Computed values

At the r²SCAN+rVV10 level, BiY₆Sb₃Te₂ (C2/m, No. 12) shows a mean Bader basin volume (Y) of 17.0 Å³, a mean Bader basin volume (Bi) of 43.7 Å³, a mean Bader basin volume (Sb) of 42.0 Å³ and a mean Bader basin volume (Te) of 41.8 Å³.

According to r²SCAN+rVV10, C₁₈H₁₅Cl₃CoN₂ (P1̄, No. 2) has a mean Bader basin volume (N) of 12.8 Å³, a mean Bader basin volume (H) of 5.7 Å³, a mean Bader basin volume (Co) of 12.1 Å³, a mean Bader basin volume (C) of 10.5 Å³ and a mean Bader basin volume (Cl) of 32.7 Å³.

According to r2SCAN, the Zr-Ir-Pd-Al compound ZrIrPdAl (F4̄3m, No. 216) has a mean Bader basin volume (Zr) of 12.1 Å³, a mean Bader basin volume (Ir) of 25.7 Å³, a mean Bader basin volume (Pd) of 19.2 Å³ and a mean Bader basin volume (Al) of 7.8 Å³.

According to r2SCAN, the cobalt germanide Co₇Ge₃ (C2/m, No. 12) has a mean Bader basin volume (Co) of 10.9 Å³ and a mean Bader basin volume (Ge) of 13.0 Å³.

According to r²SCAN+rVV10, the gold tin arsenide AuSn₄As₂ (P1̄, No. 2) has a mean Bader basin volume (Au) of 26.2 Å³, a mean Bader basin volume (Sn) of 24.6 Å³ and a mean Bader basin volume (As) of 26.1 Å³.

At the r²SCAN+rVV10 level, the hafnium telluride Hf₂Te₃ (C2/m, No. 12) shows a mean Bader basin volume (Hf) of 15.7 Å³ and a mean Bader basin volume (Te) of 35.3 Å³.

According to r2SCAN, the La-Co-Sn compound La₁₂Co₅Sn (Immm, No. 71) has a mean Bader basin volume (La) of 28.6 Å³, a mean Bader basin volume (Co) of 23.9 Å³ and a mean Bader basin volume (Sn) of 44.7 Å³.

According to r2SCAN, the sodium lanthanum cadmium oxide NaLaCd₂O₄ (I4/mmm, No. 139) has a mean Bader basin volume (Na) of 7.6 Å³, a mean Bader basin volume (La) of 17.6 Å³, a mean Bader basin volume (Cd) of 15.1 Å³ and a mean Bader basin volume (O) of 14.1 Å³.

At the r2SCAN level, the copper iridium sulfide CuIrS₂ (P1, No. 1) shows a mean Bader basin volume (Cu) of 14.4 Å³, a mean Bader basin volume (Ir) of 15.6 Å³ and a mean Bader basin volume (S) of 18.5 Å³.

According to r2SCAN, the Ti-V-Fe compound Ti₈V₂Fe (C2/m, No. 12) has a mean Bader basin volume (Ti) of 14.5 Å³, a mean Bader basin volume (V) of 20.6 Å³ and a mean Bader basin volume (Fe) of 23.0 Å³.

According to r2SCAN, the manganese rhodium selenide MnRh₅Se₈ (F4̄3m, No. 216) has a mean Bader basin volume (Mn) of 15.1 Å³, a mean Bader basin volume (Rh) of 16.8 Å³ and a mean Bader basin volume (Se) of 23.1 Å³.

At the r2SCAN level, Mg2Au3Sn (P4/mmm) shows a mean Bader basin volume (Mg) of 5.8 Å³, a mean Bader basin volume (Au) of 26.9 Å³ and a mean Bader basin volume (Sn) of 20.8 Å³.